DFT results

Crystal	Space group	Theory	Formation energy [eV per atom]
PbSi2CGe2	Imm2	r2SCAN meta-GGA	0.4